WCl3Br + Br⁺ + 2e⁻ channel in the electron ionization of gas-phase WCl3Br2 by B2GP-PLYP-D3(BJ)//ωB97X-D3(BJ) (remark: not checked against measurements) -> thermochemical threshold at 0 K 13.98 eV
(110) facet of IrAl, Al/Ir-terminated, with adsorbed N(CH3)2, cell cross-section 1.02 nm^2 by rev-vdW-DF2 (remark: the surface itself rearranges; a forced packing, past saturation) -> electron work function at a surface coverage of 6.8 nm⁻² 3.82 eV, average Bader charge per adsorbate at a coverage of 6.8 nm⁻² -0.69 e, electron work function at a surface coverage of 7.8 nm⁻² 3.56 eV, average Bader charge per adsorbate at a coverage of 7.8 nm⁻² -0.81 e
diamond (C), molybdenum on a lattice site (Mo_C), -1 charge state with 1 unpaired e⁻, excluding scattering by free carriers by HSE06 (partly with r2SCAN force constants) + T-matrix and Boltzmann transport (remark: the same calculation in r2SCAN missed its lab check on dopants that give free carriers; leaves out scattering by the defect's spin or reorientation; rough, as its electronic state depends on the k-points; the force constants are rough) -> lattice thermal conductivity at 300 K for a defect concentration of 1 × 10¹⁷ cm⁻³ 2580 W/m·K, lattice component of the thermal conductivity at 300 K with 1 × 10¹⁸ defects per cm³ 2370 W/m·K, κph (T = 300 K, n_def = 1 × 10¹⁹ cm⁻³) 1570 W/m·K, lattice thermal conductivity κL (300 K, 1e20 defects/cm³) 505 W/m·K
N-covered Al(110) at a coverage of 4.4 N atoms/nm², starting from the clean surface, removal of one surface atom as Al(g), 0.90 nm^2 surface supercell by RPBE//r2SCAN+rVV10 (remark: not checked against measurements; a rebuilt layer, which a real surface needn't reach; an upper bound) -> E_rem, lowest value among the sites found, any ligands sourced from the surface 3.30 eV
neutral Ne atom interacting with a neutral Pb atom in vacuum, lowest state found, E(AB) − E(A) − E(B) by scalar-relativistic LDA (remark: not checked against measurements) -> pair interaction energy at an interatomic distance of 0.25 Å 7883.1 eV, pair interaction energy at an interatomic distance of 0.3 Å 5072.6 eV, pair interaction energy at an interatomic distance of 0.35 Å 3427.7 eV, pair interaction energy at an interatomic distance of 0.4 Å 2406.7 eV, pair interaction energy at an interatomic distance of 0.45 Å 1731.8 eV, pair interaction energy at an interatomic distance of 0.5 Å 1266.4 eV
clean Cu(111), butyl(dimethylamino)dimethylsilane adsorbed, simulation cell cross-section 1.48 nm² by r2SCAN+rVV10 -> d_min(N_molecule–Cu_surface) 2.30 Å, Δd_max(Si–N)/d0 upon adsorption 4 %, net QTAIM (Bader) charge of the adsorbed species -0.01 e
orthorhombic antipolar Hf0.5Zr0.5O2 (space group No. 61, Pbca) containing germanium on 18.8% of its cation sites, 0 GPa, Hf13Zr13Ge6O64 quasirandom supercell, single configuration by DFT-LDA (remark: not checked against measurements) -> calculated band gap (counting any defect levels) 3.00 eV
gas-phase reaction Si(iPr)Cl3 → SiHCl3 + propene by PBE0-D3(BJ) (remark: not checked against measurements) -> reaction enthalpy at 298 K 147.9 kJ/mol, entropy of reaction, ΔS_rxn (T = 298 K, P = 1 bar) 169 J/(mol K)
gaseous NbF4(OH2), name: aquatetrafluoroniobium by ωB97M-V//ωB97X-D3(BJ) (remark: not checked against measurements) -> electron affinity (adiabatic, anion in loosely held pieces) 1.37 eV
the gas-phase dissociative ionization e⁻ + n-C5H12 → nPr + C2H5⁺ + 2 e⁻, parent molecule: pentane by ωB97M-V//ωB97X-D3(BJ) -> thermochemical threshold at 0 K 11.70 eV
non-crystalline HfO2 with 6.7 surface OH groups per square nanometer, reaction O-H* + PH3 → O-PH2* + H2, simulation cell cross-section 1.19 nm² by r2SCAN+rVV10 (remark: one patch of a glass that a learned potential made) -> H-H separation at the saddle point (bond formed in the reaction) 1.49 Å, dTS(P–O) of the bond formed in the reaction 1.74 Å, dTS(O–H) of the bond cleaved in the reaction 1.01 Å, dTS(P–H) of the bond cleaved in the reaction 2.02 Å, lower bound for the imaginary normal-mode frequency of the first-order saddle point 401 cm⁻¹
gaseous La(SiH3)3, name: tris(silyl)lanthanum by binary-encounter-Bethe (BEB) theory on Hartree-Fock orbitals with an ωB97M-V threshold (remark: not checked against measurements; Hartree-Fock's electronic state may differ from DFT's) -> electron-impact TICS at 70 eV 20.0 Å², electron-impact TICS at 100 eV 18.3 Å², electron-impact TICS at 200 eV 13.3 Å², electron-impact TICS at 500 eV 7.32 Å², electron-impact TICS at 1000 eV 4.32 Å²